DFT results

crystal	space group	case	method	remark	electron band mass [m_e]
C₈H₁₄O₄	P1	at 1 GPa	rVV10	doubtful	6.08
Cs2PtBi2	Cmcm	-	DFT-r2SCAN	-	0.27
C₅H₅NO₃S	P2₁/c	at 6 GPa	HSE03	-	1.53
C22H18O2	P-1	at 3 GPa	rVV10	doubtful	4.58
Mg2SnSiAs4	I-4	-1% biaxial strain in the (100) plane	DFT (LDA)	-	0.11
KSnAs	P63mc	-1% biaxial strain in the (10-10) plane	DFT (LDA)	-	0.10
NaSnCl3	Pm	-	SOGGA	-	0.79
C₁₂H₁₆ZnN₂S₈	C2/m	-	r2SCAN+D3(BJ)	-	1.71